Compound, System, Theory, Result
(101)-oriented SiO2 in the alpha-cristobalite phase with 4.9 surface F atoms per nm², "etch step (*O)2SiF2 + CH3F(g) → (*O)SiF3 + *OCH3 (CH3F breaking the Si-O back bond; once the site has reacted with 1 HF), cell area 1.63 nm²", r²SCAN+rVV10, zero-point correction to the activation barrier (from the adsorbed state) -0.04 eV; zero-point correction to the transition-state energy (relative to the separated reactants) -0.01 eV; zero-point correction to the adsorption energy before reaction 0.03 eV; zero-point correction to the reaction energy (from the separated reactants to the product) 0.07 eV
"otherwise H-covered silicon(001)-2×1, strained by +1.5% in-plane", "reaction Cl* + H* → HCl(g) (recombinative desorption; both atoms leave one Si atom) with both atoms from the first of two neighbouring top atoms that aren't dimerised (SiH-Cl and SiH-H), 2.44 nm² supercell", r²SCAN+rVV10, zero-point correction to the activation barrier -0.11 eV; zero-point correction to the reaction energy (to the separated products) -0.08 eV